First-principles data

Q: What does r2SCAN+rVV10 give for an isolated In adatom on the bare AlN(10-10) surface?
A: The nearest-neighbor N distance at the lowest-energy site is 2.32 Å, the adatom z coordinate at its ground-state site, with the clean surface's topmost atom at z = 0 is 2.11 Å, the Bader charge at the most stable site is 0.26 e and the absolute Hirshfeld spin moment of the adatom at its most stable site is 0.48 μ_B.